| formula | case | theory | remark | total electron-impact ionization cross section at the peak [Å²] | peak position of the electron-impact ionization cross section [eV] |
|---|---|---|---|---|---|
| gaseous SeBr4 | name: selenium tetrabromide | binary-encounter-Bethe (BEB) theory on Hartree-Fock orbitals with an ωB97M-V threshold | not checked against measurements | 19.2 | 62 |
| gaseous Y(SH)3 | name: tris(sulfanyl)yttrium | binary-encounter-Bethe (BEB) theory on Hartree-Fock orbitals with an ωB97M-V threshold | not checked against measurements; Hartree-Fock's electronic state may differ from DFT's | 16.2 | 61 |
| gaseous Cr(CO)6 | name: hexacarbonylchromium | binary-encounter-Bethe (BEB) theory on Hartree-Fock orbitals with an ωB97M-V threshold | not checked against measurements; its ionization threshold is unsure; Hartree-Fock's electronic state may differ from DFT's | 18.6 | 100 |
| gaseous YI2 | name: yttrium diiodide | binary-encounter-Bethe (BEB) theory on Hartree-Fock orbitals with an ωB97M-V threshold | not checked against measurements; Hartree-Fock's electronic state may differ from DFT's | 15.7 | 52 |
| gaseous TiCp(OMe)3 | name: (cyclopentadienyl)trimethoxotitanium | binary-encounter-Bethe (BEB) theory on Hartree-Fock orbitals with an ωB97M-V threshold | not checked against measurements; Hartree-Fock's electronic state may differ from DFT's | 26.0 | 82 |
| gaseous GaH3(PH3) | name: trihydrido(phosphine)gallium | binary-encounter-Bethe (BEB) theory on Hartree-Fock orbitals with an ωB97M-V threshold | not checked against measurements | 9.11 | 64 |
| gaseous In(CH2tBu)Cl2 | name: dichloro(neopentyl)indium | binary-encounter-Bethe (BEB) theory on Hartree-Fock orbitals with an ωB97M-V threshold | not checked against measurements | 22.3 | 76 |
| gaseous SnO(OH) | name: hydroxooxotin | binary-encounter-Bethe (BEB) theory on Hartree-Fock orbitals with an ωB97M-V threshold | not checked against measurements | 6.53 | 80 |
| gaseous PdH | name: palladium monohydride | binary-encounter-Bethe (BEB) theory on Hartree-Fock orbitals with an ωB97M-V threshold | not checked against measurements; Hartree-Fock's electronic state may differ from DFT's | 6.24 | 76 |
| gaseous RhMe2 | name: dimethylrhodium | binary-encounter-Bethe (BEB) theory on Hartree-Fock orbitals with an ωB97M-V threshold | not checked against measurements; Hartree-Fock's electronic state may differ from DFT's | 12.2 | 74 |
| gaseous AlMe(OH)2 | name: dihydroxo(methyl)aluminium | binary-encounter-Bethe (BEB) theory on Hartree-Fock orbitals with an ωB97M-V threshold | not checked against measurements | 8.91 | 82 |
| gaseous GeCl3(OEt) | name: trichloro(ethoxy)germane | binary-encounter-Bethe (BEB) theory on Hartree-Fock orbitals with an ωB97M-V threshold | not checked against measurements | 17.7 | 76 |
| gaseous GaH3(py) | name: trihydrido(pyridine)gallium | binary-encounter-Bethe (BEB) theory on Hartree-Fock orbitals with an ωB97M-V threshold | not checked against measurements | 15.6 | 75 |
| gaseous Ba(OH)2 | name: dihydroxobarium | binary-encounter-Bethe (BEB) theory on Hartree-Fock orbitals with an ωB97M-V threshold | not checked against measurements; too low, as an outer core shell is left out | 8.21 | 74 |
| gaseous IrO3 | name: iridium trioxide | binary-encounter-Bethe (BEB) theory on Hartree-Fock orbitals with an ωB97M-V threshold | not checked against measurements; its ionization threshold is unsure; Hartree-Fock's electronic state may differ from DFT's | 7.80 | 100 |
| gaseous SO | name: sulfur monoxide | binary-encounter-Bethe (BEB) theory on Hartree-Fock orbitals with an ωB97M-V threshold | not checked against measurements | 4.42 | 80 |